First-principles data

[DFT (LDA)] AlBaGa2Mg (I-4m2, No. 119): theoretical band gap = 0.00 eV
[DFT (LDA)] VZn2 (P6/mmm, No. 191), on the lattice of VCu2: theoretical band gap = 0.00 eV
[TASK] BaMoF6 (R-3): theoretical band gap = 0.00 eV
[PBEsol+DMFT] CuNi4Zn5 (P4/mmm): theoretical band gap = 0.00 eV
[DFT (r2SCAN)] Nb5V3 (P4/mmm, No. 123): theoretical band gap = 0.00 eV
[PBEsol+SOC] Co2PdPt (P4/mmm, No. 123): theoretical band gap = 0.00 eV
[r2SCAN+D3(BJ)+SOC] La3SbTe2 (Immm): theoretical band gap = 0.00 eV
[DFT-PBEsol] F6RaRb (Pm-3, No. 200): theoretical band gap = 0.00 eV
[HISS] ordered Hg0.2Mg0.8S0.4Te0.6 (R3m, No. 160): theoretical band gap = 1.46 eV
[rVV10] Ge2Sb2SnTe6 (R3m, No. 160), at 2 GPa: theoretical band gap = 0.00 eV
[DFT-PBEsol] Hf2V2CN2 (Imm2), on the lattice of Hf2Nb2CN2: theoretical band gap = 0.00 eV
[hybrid DFT (HSE06)] Ge2Si4W3 (C222, No. 21): theoretical band gap = 0.27 eV
[optB88-vdW] InNiTiZn (F-43m, No. 216): theoretical band gap = 0.00 eV
[hybrid DFT (HSE06)] ferroelectric LiNbO3: theoretical band gap = 5.04 eV; vs experiment: optical gap = 3.8 eV (optical absorption)
[HSE12s] Sr2GaO4 (I4/mmm): theoretical band gap = 0.00 eV
[WC] MgS3Se3Zn5 (P3m1, No. 156): theoretical band gap = 1.55 eV
[DD-RSH-CAM] F2NbS2 (P-1, No. 2), at 1 GPa: theoretical band gap = 3.46 eV
[hybrid DFT (HSE06)] AsCaCs (P4/nmm, No. 129): theoretical band gap = 2.18 eV
[optB88-vdW] CCuN (P6mm, No. 183), on the lattice of AuCN: theoretical band gap = 1.50 eV
[r2SCAN0] ordered Sc0.75In0.25N (I4/mmm, No. 139), +2% uniaxial strain along [001], other dimensions held: theoretical band gap = 2.57 eV
[DFT (r2SCAN)] RaSe3Sr2 (P-3m1, No. 164): theoretical band gap = 2.54 eV
[vdW-DF2] LaPt2Sn (R-3m, No. 166), on the lattice of LaPt2Ga: theoretical band gap = 0.00 eV
[DD-RSH-CAM] AgSnGaF6 (P312): theoretical band gap = 6.18 eV
[DFT-PBEsol] ordered Al0.5Ga0.5Sb0.75P0.25 (Cmm2, No. 35): theoretical band gap = 0.17 eV
[DFT (LDA)] Ge2Se5Sn4Te (P3m1, No. 156), -1.5% biaxial strain in the (11-20) plane, other dimensions held: theoretical band gap = 0.20 eV
[HSEsol] SiGe (P-3m1): theoretical band gap = 0.68 eV; vs experiment: Si0.5Ge0.5 (alloy, amorphous): optical gap = 1.45 eV (film, hydrogenated a-Si,Ge:H, about 50 at.% Ge, glow discharge, Tauc plot)
[hybrid DFT (HSE06)] Al2Ta (P4/nmm, No. 129): theoretical band gap = 0.00 eV
[DD-RSH-CAM] B2PAs (P-4m2), at 8 GPa: theoretical band gap = 1.73 eV
[DFT (LDA)] PbRb2Se4SnSr (Cm, No. 8): theoretical band gap = 0.79 eV
[M05] Ag4InO8Y3 (R-3m, No. 166): theoretical band gap = 4.27 eV
[DD-r2SCANH] AgGeS4Sc (I-4, No. 82): theoretical band gap = 3.20 eV
[DD-r2SCANH] Li3InAl2Te6 (I-4): theoretical band gap = 3.11 eV